formula, space group, functional, result
tetragonal YMn9Si2, No. 141, r2SCAN, per-atom electron population of the occupied Y(4d) states 2.2; EF-referenced center of mass of the occupied Y 4d partial DOS -2.22 eV; per-atom electron population of the occupied Mn(3d) states 5.7; EF-referenced center of mass of the occupied Mn 3d partial DOS -3.07 eV; per-atom electron population of the occupied Si(3p) states 3.5; EF-referenced center of mass of the occupied Si 3p partial DOS -3.80 eV
tetragonal SrLa2Ni2, No. 127, r2SCAN, per-atom electron population of the occupied La(5d) states 2.5; EF-referenced center of mass of the occupied La 5d partial DOS -1.67 eV; per-atom electron population of the occupied La(4f) states 0.2; EF-referenced center of mass of the occupied La 4f partial DOS -1.40 eV; per-atom electron population of the occupied Ni(3d) states 8.9; EF-referenced center of mass of the occupied Ni 3d partial DOS -1.62 eV
hexagonal CaYRh4Sn2, No. 187, r2SCAN, per-atom electron population of the occupied Sn(5p) states 2.7; EF-referenced center of mass of the occupied Sn 5p partial DOS -3.38 eV
monoclinic Hf3CoIn, No. 11, r2SCAN, per-atom electron population of the occupied Hf(5d) states 3.0; EF-referenced center of mass of the occupied Hf 5d partial DOS -2.02 eV; per-atom electron population of the occupied Co(3d) states 7.9; EF-referenced center of mass of the occupied Co 3d partial DOS -2.19 eV; per-atom electron population of the occupied In(5s) states 1.2; EF-referenced center of mass of the occupied In 5s partial DOS -5.92 eV